- magnesium tin arsenide (MgSnAs2) [R3m, #160], (11-20) slab, 8.6 Å thick film: BLYP ionization potential (IP) 4.87 eV
- zincblende AlAs, Ge_As defect, 1/27 substitution: r2SCAN lattice constant a 5.682 Å, average nearest-neighbor distance at the 4-coordinate dopant site 2.448 Å, relative change in mean atomic volume 0.220 %
- rutile SnO2, (100) slab, 4.8 Å thick film: r2SCAN EA 6.21 eV; vs experiment: SnO2 (P42/mnm): electron affinity = 4.8 eV
- nickel titanium chloride (NiTiCl6) [R3, #146]: PBE+D3(BJ) formation energy per atom -1.29 eV atom⁻¹
- AuCuSn2 [P-3m1], (10-10) surface, 7.3 Å film: PBE calculated electronic band gap 0.00 eV
- NiAs-type CrSb [P63/mmc], (10-10) surface, 13.9 Å film: PBEsol near-Fermi-level density of states (DOS, window half-width ≈ 0.2 eV) 0.514 states/eV per atom, degree of spin polarisation around EF 44.20 %, max. atomic spin moment ms 3.193 Bohr magnetons
- Sn4Se3S5 [Cm, #8], 2D slab, 1 layer thick: PBE+D3 energy of cleavage 0.37 J m⁻²
- wurtzite SiC, (10-10) slab, H-terminated 8.0 Å slab: HSE06@PBE calculated electronic band gap 3.98 eV; vs experiment: bulk SiC (2H, P63mc): band gap = 3.2 eV
- rubidium calcium hafnium selenide (Rb2CaHfSe4) [C2/m, #12]: PBEsol effective mass of electrons 0.47 m0
- K4PCl [R-3m], C substituting for P, 1 in 4: PBEsol lattice constant a 5.444 Å, unit cell dimension c 25.45 Å, average nearest-neighbor distance at the 8-coordinate dopant site 3.087 Å, relative change in mean atomic volume -2.690 %
- SnPbSTe [R3m, #160], (11-20) slab, 6.5 Å thick film: HSE06 calculated electronic band gap 0.68 eV
- GeSiO4 [P-421m], (100) surface, 8.5 Å film: PW91 ionization potential (IP) 8.45 eV
- scandium indium gallium oxide (Sc2InGaO6) [R3, #146], neutral Vac_Sc defect (site 1 of 2), 40-atom host supercell: r2SCAN average outward displacement of the defect's nearest neighbors 0.181 Å, maximum host-atom displacement Δr_max 0.260 Å
- GeSi4C4Sn [Cm, #8]: PBE+D3(BJ) near-Fermi-level density of states (DOS, window half-width ≈ 0.4 eV) 0.129 states/eV per atom
- NiZnSb [F-43m]: MACE-MPA-0 (machine-learned potential) formation energy per atom -0.23 eV atom⁻¹
- γ-CuBr [F-43m], (110) surface, 3.9 Å film: PW91 EA 3.03 eV
- Bi4S3Te3 [C2/m, #12], 2D slab, 1 layer thick: HSE06 ionization potential (IP) 5.86 eV
- yttrium scandium indium nitride (YScInN3) [P3m1, #156], neutral Vac_Y defect, 24-atom host supercell: PBEsol average outward displacement of the defect's nearest neighbors 0.138 Å, maximum host-atom displacement Δr_max 0.164 Å
- Ti2GeO6 [C2, #5]: SevenNet-l3i5 (machine-learned potential) polycrystalline shear modulus in the Voigt-Reuss-Hill approximation 16.26 GPa, aggregate Young's modulus Y (VRH) 36.06 GPa, highest Γ-point phonon frequency of the simulation cell 958.6 cm⁻¹, ΔE_mix vs. P3221 GeO2 and P3221 TiO2 -7.255 meV/atom, isotropic Poisson ratio (VRH) 0.109, longitudinal sound velocity vl (polycrystalline) 3.742 km/s
- tungsten telluride (WTe2), Sb_Te defect in a sheet, +1% in-plane biaxial strain, 12.5% Sb doping: PBEsol thickness d from the bottommost to the topmost atom 3.845 Å, average nearest-neighbor distance at the 3-coordinate dopant site 2.773 Å, ΔA_atom/A_atom 0.000 %
- Ga3PN2 [P-1, #2]: HSE06@PBE calculated electronic band gap 1.28 eV
- tantalum silicide (TaSi2) [Fddd, #70], (001) slab, 8.7 Å thick film: PBE near-Fermi-level density of states (DOS, window half-width ≈ 0.2 eV) 0.882 states/eV per atom
- ZnSiCS, (11-20)-oriented film, film thickness ~8 Å, plane indexed on the ordered lattice, O replacing the outermost S atoms: HSE06@PBE calculated minimum direct band gap 1.398 eV
- ω-Zr [P6/mmm, #191], (0001) slab, 14.5 Å thick film: EAM (force field) surface energy σ 1.68 J m⁻²; vs experiment: Zr (α (hcp), P63/mmc): mean surface energy = 1.9 J/m²
- Zr3Te2S [R32, #155], (10-10) slab, 7.4 Å thick film: HSE03 (remark: doubtful: the step to a band edge, which was taken from another method's bands, may not hold here) calculated minimum direct band gap 0.279 eV
- molybdenum nickel silicide (MoNiSi) [F-43m, #216]: rSCAN near-Fermi-level density of states (DOS, window half-width ≈ 0.4 eV) 0.591 states/eV per atom, degree of spin polarisation around EF 45.59 %, max. atomic spin moment ms 1.439 Bohr magnetons
- gallium aluminum sulfide (GaAlS3) [C2/m, #12]: PBE mean atomic volume 19.5 A^3/atom
- NaK3TeSeO6 [P3, #143]: PBEsol effective mass of electrons 1.33 m0
- w-AlN, Sn_Al defect, 1/18 substitution: LDA total spin magnetic moment of the cell 0.926 Bohr magnetons, max. atomic spin moment ms 0.440 Bohr magnetons
- FeNiB2 [Amm2], (010) surface, 8.6 Å film: PBEsol ⟨dNN⟩ 1.926 Å, vertical distance between the film's topmost and bottommost nuclei 7.085 Å, minimum distance between any two atoms 1.747 Å
- w-InN, (10-10) slab, 12.3 Å thick film: HSEsol EA 4.81 eV; vs experiment: InN (P63mc): electron affinity = 5.8 eV (approximate value)
- Nb-Ti compound NbTi [Cmmm, #65]: LDA near-Fermi-level density of states (DOS, window half-width ≈ 0.2 eV) 1.653 states/eV per atom, average band velocity magnitude at EF 3.720 10⁵ m/s